Simulation summary

Calculations on chalcopyrite SnMgAs₂ with derived from HSE06, and from the study of doping limits (r2SCAN+rVV10, against HSE06's band edges) yield a separation of the n-type and p-type Fermi-level pinning energies of 1.17 eV.